{"compound": "Zr2Ni3Ir", "space_group": "R-3m", "method": "r2SCAN+rVV10", "remark": "doubtful: it includes the strain energy of another functional's geometry", "formation energy referenced to the Fd-3m phases of ZrNi2 and ZrIr2 [meV/atom]": -84.36}
{"compound": "intermetallic ZrNiIr", "space_group": "Imma, #74", "method": "r2SCAN+rVV10", "remark": "doubtful: it includes the strain energy of another functional's geometry", "formation energy referenced to the Fd-3m phases of ZrNi2 and ZrIr2 [meV/atom]": -105.4}